First-principles data

| crystal | functional | remark | base-10 logarithm of the per-site reverse rate constant in s⁻¹ at 300 °C and unit coverages |
|---|---|---|---|
| reaction W(C6H6)2* + O* → W(C6H6)* + cyclo[CH(O)CHCHCHCHCH]* on W(110) | harmonic transition-state theory on rev-vdW-DF2 | this method missed its lab check on barriers; an adsorbate's ring lies on the surface, and has nearly left its metal; only an estimate, as no saddle converged | -20.6 |